DFT results

formula	space group	theory	lattice constant a [Å]	lattice constant b [Å]	lattice constant c [Å]	density [g/cm³]	mean distance to the nearest neighbour [Å]
ordered Mg0.2Cd0.4Hg0.4Te	Imm2	DFT-HSE06	4.635	4.635	32.60	6.109	2.828